Ge3Si2C (space group P3m1, No. 156) / GFN1-xTB (tight binding) / C33 165.9 GPa / C44 31.03 GPa / Voigt-Reuss-Hill Poisson ratio ν_VRH 0.402 / empirically estimated Vickers hardness 2.720 GPa / longitudinal wave velocity of the polycrystalline aggregate 5.248 km/s / transverse elastic wave velocity in the polycrystal 2.127 km/s
BaLaPd2Sb2 (space group P-3m1, No. 164) / GGA-PBEsol / C33 83.04 GPa / C44 28.80 GPa / direction-averaged Drude plasma frequency 3.159 eV / bare in-plane plasma frequency ωp,ab 3.848 eV / Drude plasma frequency for light polarized along c 0.562 eV / ρ × λ (directional average) 30.25 10⁻¹⁶ Ω m²
RhAl3 (space group P4/nmm) / GGA-PBEsol / C33 151.1 GPa / C44 46.54 GPa / Voigt-Reuss-Hill Poisson ratio ν_VRH 0.317 / longitudinal wave velocity of the polycrystalline aggregate 5.968 km/s / transverse elastic wave velocity in the polycrystal 3.088 km/s / θD^el 417.8 K
CaGeSeO6 (space group P312, No. 149) / GGA-PBEsol / C33 145.1 GPa / C44 49.15 GPa / Voigt-Reuss-Hill Poisson ratio ν_VRH 0.276 / longitudinal wave velocity of the polycrystalline aggregate 6.730 km/s / transverse elastic wave velocity in the polycrystal 3.746 km/s / θD^el 548.4 K